First-principles data

A Ga atom (bonded to 4 O; 2.70 Å from the defect) at interstitial H (charge -1; as H on metal; nearest metals Zn at 1.6 Å, Zn at 2.6 Å, Ga at 2.7 Å, Zn at 3.1 Å and In at 3.1 Å) in low-density amorphous InGaZnO4 (5.24 g/cm³) was studied in LAK on r²SCAN geometries (remark: such values missed their lab check; a learned potential made the glass; usually not the lowest form at this charge), where its ⁷¹Ga QCC (C_Q) equals 18.2 MHz.